formula  method  remark  interfacial energy of the grain boundary [J m-2]
symmetric [1-100] tilt GB on the (11-25) plane in hcp Zr  RPBE  the same calculation in r2SCAN missed its lab check; may depend on the cell's size; the boundary is a wide layer  0.663